First-principles data

| Compound | Case | Method | Remark | Result |
|---|---|---|---|---|
| Al-substituted rutile TiO2 (16-f.u. supercell, 2 Al_Ti, 1 oxygen vacancy) | most energetically favorable configuration examined, (101) film with -2% biaxial misfit strain, symmetry P1, ideal rutile parent-cell axes | GGA-PBEsol | not checked against measurements; the rutile cell can't hold a distortion that may lower it; for one orientation of the dopants | a 4.533 angstrom; b 4.488 angstrom; c lattice parameter 2.948 angstrom; volume per formula unit 29.97 Å^3; maximum absolute deviation of the lattice angles α, β, γ from 90° 1.8 deg |
| wurtzite-structure AlN containing 8.33 at.% indium and 8.33 at.% lanthanum relative to total cations | cell and ions relaxed to zero stress, single Al40In4La4N48 SQS cell | GGA-PBEsol | not checked against measurements | lattice constant a 3.215 angstrom; c-axis lattice constant 5.145 angstrom |